| crystal | case | theory | remark | ΔE of reaction, isolated reactants to isolated products [eV] |
|---|---|---|---|---|
| threefold-coordinated Ge atom bonded to two Ge and one O, close to the HfO₂/Ge(001) interface | 0.4 Å into the Ge from interface 2, the lower (001) face of Ge against HfO2, total charge 0, reaction: Ge• + HF → Ge-F + H | RPBE | one path at one site in one model; may include a change elsewhere in the stack; not checked against measurements | 2.07 |
| threefold-coordinated Si atom bonded to two Si and one O, close to the HfO₂/Si(001) interface | 0.6 Å into the Si from interface 2, the lower (001) face of Si against HfO2, total charge 0, reaction: Si• + H2 → Si-H + H | LC-ωPBE | one path at one site in one model; the same calculation in HSE06 missed its lab check | 0.83 |
| germanium dangling bond with two Si back-bonds and one Ge back-bond near the SiO₂/Si₀.₇₅Ge₀.₂₅(001) interface, Si₀.₇₅Ge₀.₂₅ relaxed | 1.4 Å into the Si0.75Ge0.25 from interface 1, total charge 0, reaction: Ge• + HF → Ge-F + H | HSE06 | one path at one site in one model; not checked against measurements | 1.48 |
| HfO2/SiO2 on Si(110) | Si dangling bond (backed by three Si, a centre of the Pb family) near the interface, 0.9 Å into the Si from interface 1, the upper (110) face of Si against SiO2, total charge 0, reaction: Si• + H2 → Si-H + H | LC-ωPBE | one path at one site in one model; the same calculation in HSE06 missed its lab check | 1.40 |
| near-interface N dangling bond back-bonded to three Ga atoms in Al₂SiO₅/GaN(0001) | 1.1 Å into the GaN from interface 2, the N face, (000-1), of GaN against Al2SiO5, total charge 0, reaction: N• + H2 → N-H + H | r2SCAN | one path at one site in one model; not checked against measurements | -0.12 |
| SiO₂/Si(001) | Si dangling bond (backed by three Si, a centre of the Pb family) near the interface, 0.9 Å into the Si from interface 1, total charge 0, reaction: Si• + H2 → Si-H + H | r2SCAN | one path at one site in one model; the same calculation in HSE06 missed its lab check | 1.17 |
| near-interface As dangling bond back-bonded to three Ga atoms in HfO₂/GaAs(110) | 1.2 Å into the GaAs from interface 2, the lower (110) face of GaAs against HfO2, total charge 0, reaction: As• + HCl → As-Cl + H | HISS | one path at one site in one model; not checked against measurements | 2.19 |
| threefold-coordinated Ge atom bonded to two Ge and one O, close to the SiO₂/Ge(001) interface | 0.6 Å into the Ge from interface 1, total charge 0, reaction: Ge• + H2 → Ge-H + H | r2SCAN | one path at one site in one model; not checked against measurements | 1.51 |